[RPBE on rescaled rev-vdW-DF2 geometries] subsurface H_i in Ir(100), H in its lowest-energy position at 2.15–4.3 Å depth, 1.7 atoms nm⁻² (remark: the same calculation in rev-vdW-DF2 missed its lab check on pure metals; the real surface reconstructs, unlike this one; reference state: not fully relaxed): energy relative to H on the surface = 1.54 eV